Task: estimate the LDA result for a neutral O vacancy defect (v_{O}) (2-fold site) in Sb₃O₄Cl (P2/c, #13) (32-atom cell, from the pure elements) (remark: doubtful: it includes the strain energy of another functional's geometry).
Answer: energy of formation 3.3 eV

Q: What does r²SCAN give for a neutral Cl vacancy in Tl2TiFCl4 (P4/mmm) (32-atom cell, from the pure elements) (remark: doubtful)?
A: The energy of formation is 3.2 eV.

Q: What does r2SCAN+D3(BJ) give for a nanosheet of SbAsO₃ (P2₁/c, #14) (2 layers)?
A: The cleavage energy is 0.4 J m-2.

Task: estimate the PBEsol result for a neutral N vacancy (6-fold site) in ScZr6N8 (Fm-3m) (30-atom cell, from the pure elements).
Answer: energy of formation 4.1 eV